Calculated properties

At the HSE06 level, Ni incorporated on the Y sublattice (Ni_Y) in bixbyite Y₂O₃ (Y site with 6 O ligands, mean bond length 2.28 Å, net spin moment 1 μB when the charge is 0 and 2 μB when it is -1) (remark: from an extrapolated curve; such values missed their lab check) shows a structural relaxation energy of the q = 0 state from the atomic positions of the q = -1 state of 1.13 eV and a SHR in charge state 0, from the geometry of charge state -1 of 27.
According to r²SCAN+rVV10, a gain peak (mostly the O-H stretch of weakly hydrogen-bonded OH bonded to Si) in the infrared difference spectrum (after less before, reacting groups only, field normal to the surface, 20 cm-1 line width) of the step O-H* + HfCl4 → O-HfCl3* + HCl on Si(111), with one OH on each top Si atom (1.2 nm² cell) (remark: not checked against measurements; an idealized termination; the product may have lower forms) has an IR band strength gained per cell, quoted for a single line with the same peak height of 130 km/mol.
At the PBEsol ΔSCF on r²SCAN+rVV10 geometries level, a C atom (bonded to 3 H and N; C-N 1.49 Å; one of 2 alike) of intact adsorbed Hf(NMe2)4 on AlN(0001), with three F for every four top Al atoms (coverage 1.00 per nm²) (remark: its lab check passed, but had no case like this; the slab has an unscreened polarization field; partly dissociated, with a bond stretched by over 18%; the slab's own field lowers the top's lines by roughly 0.55 eV against the substrate's; a bond of the surface opens) shows a C 1s BE (vs. E_vac of the adsorbate-free surface, one-point calibration to experiment) of 291.37 eV.
At the HSE06 level, Pd incorporated on the Zn sublattice (Pd_Zn) in wurtzite ZnO (charge -1, spin 1/2, about Cs symmetry, nucleus: Zn with 4 O at 1.95 to 1.98 Å, 2.96 Å from the atom with the most spin, mean of 2 alike) shows a zinc-67 nuclear quadrupole coupling constant (NQCC) of -7.12 MHz, an EFG asymmetry (Vxx − Vyy)/Vzz of 0.80, an atomic spin population (Voronoi partitioning) of 0.009 electrons, a PAW-sphere s spin population of the atom of -0.001 electrons and a Nd↑ − Nd↓ in the atom's PAW sphere of 0.004 electrons.
At the RPBE//r²SCAN+rVV10 level, the reaction SiH4 → SiH3* + H* (dissociative adsorption) on bare Cu(110) (1.08 nm² cell) (remark: r2SCAN+rVV10 missed its lab check on barriers; a barrierless path may exist) shows an activation energy with respect to the adsorbed reactant of 0.03 eV, a ΔETS with reactants at infinite separation as reference of 0.04 eV and a reverse activation energy of 0.20 eV.
At the harmonic transition-state theory on r²SCAN+rVV10//rev-vdW-DF2 level, the decomposition of adsorbed Ir(CH₂CHCH₂)(CO)₃ to adsorbed Ir(CH₂CHCH₂)(CO)₂ and CO over the iridium (211) surface with 7.7 preadsorbed CO per square nanometer (A = 1.82 nm²) (remark: the same calculation in rev-vdW-DF2 missed its lab check on clean surfaces' barriers; may be too fast, as any rise to the separated fragments isn't counted) shows a log10 of the reactive sticking probability at 300 °C, assuming no blocking by the layer of 0.0.
According to r²SCAN+rVV10//rev-vdW-DF2, Si₃H₈ adsorbed on (112)-oriented, Si-terminated tetragonal WSi₂ after predeposition of 14.5 Si atoms per nm² (A = 1.24 nm²) (remark: the same calculation in rev-vdW-DF2 missed its lab check on clean surfaces; the surface itself rearranges; the layer rearranges into a lower form than its reference; an adsorbed state may be short-lived; the search may have missed a lower arrangement of the layer) has a binding energy to the surface (negative if bound) of -0.80 eV and a ΔΔE_ads vs. clean surface (positive = weaker binding) of -0.28 eV.
According to r²SCAN+rVV10, the reaction Al* + 3 F* + 2 CH3SH(g) → Al vacancy + AlF(SCH3)2(g) + 2 HF(g) at a top Al atom (originally bonded to 3 O and 3 F) on fluorinated α-Al₂O₃ (0001) surface with an F coverage of 15.3 nm⁻² (cell area 1.37 nm²) (remark: this method missed its lab check on which materials etch) has an energy of the overall reaction per atom removed of 6.35 eV.
According to r²SCAN + T-matrix and Boltzmann transport, La incorporated on the Ga sublattice (La_Ga) in wurtzite GaN (defect charge +1, spin moment 1 μB, n_def = 1×10²⁰ cm⁻³, scattering by free carriers excluded, direction-averaged) (remark: this method missed its lab check on dopants that give free carriers; the defect's scattering is probably a little low; leaves out scattering by the defect's spin or reorientation; rough, as its electronic state depends on the k-points; sensitive to a small gap between the defect's levels) has a lattice thermal conductivity at 300 K with defect scattering from force-constant changes only of 76.1 W/(m K).
According to r²SCAN molecular dynamics, the recoil ejection of HfCl2 from the surface of amorphous HfO₂ with 6.7 OH per 100 Å², then with 3.3 OH per 100 Å² replaced by Cl (outward-normal kick to the whole HfCl₂ group incl. shared ligands, 5 Hf-O and 2 Cl-Hf bonds to the surface, Hf 3.39 Å below the highest atom, 1.19 nm² cell, 0 K, one trajectory, 19.18 eV recoil, departing fragment = kicked atoms plus ligands that stayed on them, minus any that broke away) (remark: may be off, as the trajectory didn't conserve energy well; a learned potential made the glass) has an E_kin,n of the outgoing fragment at 14.8 fs of 16.04 eV, an E_kin,n of the outgoing fragment at 29.8 fs of 11.89 eV, an E_kin,n of the outgoing fragment at 46.3 fs of 8.87 eV, an E_kin,n of the outgoing fragment at 67.3 fs of 7.12 eV, an E_kin,n of the outgoing fragment at 88.3 fs of 6.43 eV and an E_kin,n of the outgoing fragment at 112.3 fs of 4.84 eV.
According to r²SCAN+rVV10, a single Cr atom on unsupported pristine trigonal-prismatic (1H) monolayer MoS₂ at 4% equibiaxial tensile strain (as adsorbed) (remark: the spin state depends on the k-mesh) has a Hirshfeld-partitioned spin magnetization on Cr of 4.24 μB and a N↑ − N↓ of 4 μB.
At the HISS level, a Si dangling bond (backed by three Si, a centre of the Pb family) with added Br near the interface of interface model 3 of SiO₂ on Si(001) (0.9 angstroms inside the silicon from interface 1) (remark: one site in one model; the site was built around H, so may be tight; a lower structure may be missing; not checked against measurements) shows an E_bind of Br (isolated-atom reference, positive = stable against loss of the atom), same charge 0 with and without the atom of 3.20 eV, an energy required to remove Br as a free atom with EF at the top of the Si valence band of 3.12 eV, an energy gained on binding a free bromine atom when the Fermi level lies at silicon mid-gap of 3.20 eV and a Br detachment energy to a free atom (electron chemical potential at the Si conduction band bottom, positive if bound) of 2.98 eV.